Computed values

| Formula | Method | Remark | Adsorption energy (negative if bound) [eV] | Formation energy (against HF(g) and H2(g)) [eV] |
|---|---|---|---|---|
| atomic F adsorbed on Si-terminated hexagonal MoSi2(10-11) | r2SCAN+rVV10//rev-vdW-DF2 | the same calculation in rev-vdW-DF2 missed its lab check | -5.02 | -1.35 |